Simulation summary

At the transition-state theory on rev-vdW-DF2//r2SCAN+rVV10 level, the reaction SiMe3(NHSiMe3) → Si2C5H16N* + CH3* (SiMe3(NHSiMe3) = hexamethyldisilazane) on bare (110) face of tungsten (1.13 nm² cell, gas at 10 Pa) (remark: this method missed its lab check on sticking probabilities; with estimated vibrations) shows a log10 of the rate constant from the adsorbed state in s⁻¹ at 250 °C of 7.7.
According to transition-state theory on HSE06-D3(BJ)//r2SCAN+rVV10, the reaction [C2H3O2]* + Ru(dmpd)2 → dmpd* + [C2H3O2]Ru(dmpd) (Ru(dmpd)2 = bis(2,4-dimethylpentadienyl)ruthenium) at a full inhibitor layer of acetic acid (bound by AcOH + OH* → C2H3O2* + H2O; 3.4 per nm²), less one molecule per cell, on amorphous SiO2 film surface with an areal OH density of 4.1/nm² (1.45 nm² cell, gas at 10 Pa) (remark: not checked against measurements; a higher saddle may lie on the way; a lower path may exist; from a constrained structure, not a true saddle; one patch of a glass that a learned potential made; the slab has a lower form; with estimated vibrations) has a log10 of the rate constant from the adsorbed state in s⁻¹ at 250 °C of -28.2.
At the transition-state theory on optB88-vdW//r2SCAN+rVV10 level, the reaction N-[C3H7Cl2Si]* + Ru(EtCp)2 → N-Ru(EtCp)* + [C3H7Cl2Si]EtCp (Ru(EtCp)2 = bis(ethylcyclopentadienyl)ruthenium) at a full inhibitor layer of trichloro(propyl)silane (bound by Si(nPr)Cl3 + H* → SiC3H7Cl2* + HCl; 2.6 per nm²) on amorphous Si3N4 film surface with NH2 and NH site densities of 4.3 and 4.3 nm⁻², respectively (1.16 nm² cell, gas at 10 Pa) (remark: not checked against measurements; from a constrained structure, not a true saddle; its edge-sharing tetrahedra may be unusually reactive; one patch of a glass that a learned potential made; the slab has a lower form; with estimated vibrations) shows a log10 of the rate constant from the adsorbed state in s⁻¹ at 250 °C of -46.2.
According to transition-state theory on optB88-vdW//r2SCAN+rVV10, the reaction HfCp(OMe)3 → Hf(C5H5)(OMe)2* + OMe* (HfCp(OMe)3 = (cyclopentadienyl)trimethoxohafnium) at a full inhibitor layer of butanethiol (bound by BuSH → C4H9S* + ½ H2; 5.7 per nm²) on bare Ru(0001) (1.57 nm² cell, gas at 10 Pa) (remark: not checked against measurements; a structure isn't fully relaxed; from a constrained structure, not a true saddle; with estimated vibrations) has a log10 of the rate constant from the adsorbed state in s⁻¹ at 250 °C of -53.4.
According to transition-state theory on HSE06-D3(BJ)//r2SCAN+rVV10, the reaction HfCl4 → HfCl3* + Cl* (with one of the surface's OH pulled off it and onto the Hf) on Cu2O(100) with bridging OH at an areal density of 5.6/nm², standing in for copper's native oxide (1.43 nm² cell, gas at 10 Pa) (remark: r2SCAN+rVV10 missed its lab check on sticking probabilities; a lower path may exist) has a log10 of the rate constant from the adsorbed state in s⁻¹ at 250 °C of 7.1.
At the transition-state theory on optB88-vdW//r2SCAN+rVV10 level, the reaction Ru(PhEt)(Et-chd) → Ru(PhEt)* + Et-chd* (Ru(PhEt)(Et-chd) = (1-ethyl-1,4-cyclohexadiene)(ethylbenzene)ruthenium) at a full inhibitor layer of butylphosphonic acid (bound by BuPO3H2 → PC4H10O3* + ½ H2; 5.6 per nm²) on clean (100) surface of TiN (1.78 nm² cell, gas at 10 Pa) (remark: not checked against measurements; a structure isn't fully relaxed; a surface atom is drawn up, over an unknown barrier; from a constrained structure, not a true saddle; its electronic state is in doubt; with estimated vibrations) shows a log10 of the rate constant from the adsorbed state in s⁻¹ at 250 °C of -91.2.
At the transition-state theory on rev-vdW-DF2//r2SCAN+rVV10 level, the reaction O-H* + Hf(MeCp)2Me(OMe) → O-Hf(MeCp)2Me* + MeOH (Hf(MeCp)2Me(OMe) = methoxo(methyl)bis(methylcyclopentadienyl)hafnium) on amorphous Al2O3 film surface with an areal OH density of 7.2/nm² (2.22 nm² cell, gas at 10 Pa) (remark: this method missed its lab check on sticking probabilities; a lower path may exist; includes a rearrangement of the surface; one patch of a glass that a learned potential made; the slab has a lower form; with estimated vibrations) shows a log10 of the rate constant from the adsorbed state in s⁻¹ at 250 °C of 8.3.
At the transition-state theory on optB88-vdW//r2SCAN+rVV10 level, the reaction MoCl5 → MoCl4* + Cl* at a full inhibitor layer of ethanol (bound by EtOH + OH* → C2H5O* + H2O; 5.9 per nm²) on amorphous HfO2 film surface with an areal OH density of 6.7/nm² (1.19 nm² cell, gas at 10 Pa) (remark: not checked against measurements; from a constrained structure, not a true saddle; one patch of a glass that a learned potential made; with estimated vibrations) shows a log10 of the rate constant from the adsorbed state in s⁻¹ at 400 °C of -0.9.
According to transition-state theory on rev-vdW-DF2//r2SCAN+rVV10, the reaction tBuCOOH → C5H9O2* + H* (by C-H scission; tBuCOOH = pivalic acid) on bare (111) face of copper (0.88 nm² cell, gas at 10 Pa) (remark: this method missed its lab check on sticking probabilities; with estimated vibrations) has a log10 of the rate constant from the adsorbed state in s⁻¹ at 250 °C of -1.6.
At the transition-state theory on rev-vdW-DF2//r2SCAN+rVV10 level, the reaction Mo(cht)(CO)3 → Mo(cht)(CO)2* + CO* (Mo(cht)(CO)3 = tricarbonyl(cycloheptatriene)molybdenum) at a full inhibitor layer of acetylacetone (enol) (bound by Hacac → C5H7O2* + ½ H2; 3.3 per nm²) on bare (110) face of molybdenum (1.54 nm² cell, gas at 10 Pa) (remark: not checked against measurements; from a constrained structure, not a true saddle; with estimated vibrations) shows a log10 of the rate constant from the adsorbed state in s⁻¹ at 250 °C of -26.3.
At the transition-state theory on HSE06-D3(BJ)//r2SCAN+rVV10 level, the reaction O-H* + HfCl4 → O-HfCl3* + HCl at a full inhibitor layer of butylphosphonic acid (bound by BuPO3H2 + OH* → PC4H10O3* + H2O; 4.5 per nm²) on hydroxylated m-ZrO2(-111) with 4.5 bridging OH/nm² (1.33 nm² cell, gas at 10 Pa) (remark: not checked against measurements; from a constrained structure, not a true saddle; the reference layer relaxed to a lower form; with estimated vibrations) shows a log10 of the rate constant from the adsorbed state in s⁻¹ at 250 °C of -33.0.